Simulation summary

With r2SCAN+rVV10, we obtain for a wolframite NiWO<sub>4</sub>(120)/cubic ZrO<sub>2</sub>(110) junction a work of separation of 1.72 J/m², a shortest distance across of 1.92 Å and an interface dipole of 1.78 eV.

Calculations on the Sb(0001)/WSi-ended W<sub>5</sub>Si<sub>3</sub>(110) interface with r2SCAN+rVV10 yield a work of separation of 2.20 J/m², a work of adhesion (at most twice the metal's surface energy) of 0.60 J/m², a contact angle of 0 degrees and a spacing of 1.62 Å.